First-principles data

crystal & case & method & result \\
\hline
cubic diamond (C) & C interstitial paired with S on a lattice site, charge +1, spin 1/2, about C1 symmetry, nucleus: C with 4 C at 1.51 to 1.56 Å, 2.26 Å from the atom with the most spin & HSE06 & ¹³C isotropic hyperfine parameter a$_{iso}$ 38.6 MHz; b(¹³C) (where A∥ = a + 2b) 3.67 MHz; spin density integrated over the atom's Voronoi cell 0.032 electrons; PAW-sphere s spin population of the atom 0.005 electrons; local p-channel spin population (PAW-sphere projection) 0.016 electrons \\
3C-SiC & Cu substitutional on Si, 3C polytype, charge -1, spin 1, about C3v symmetry, nucleus: C with 3 Si at 1.82 Å and 1 Cu at 1.99 Å, 1.99 Å from the atom with the most spin & PBEsol on HSE06 geometries & ¹³C isotropic hyperfine parameter a$_{iso}$ -0.86 MHz; b(¹³C) (where A∥ = a + 2b) -0.40 MHz; spin density integrated over the atom's Voronoi cell 0.051 electrons \\